Computed values

r2SCAN+rVV10 predicts that cubic struvite analogue CsMgAsO$_4$·6H$_2$O has an enthalpy of formation of -1.4 eV per atom.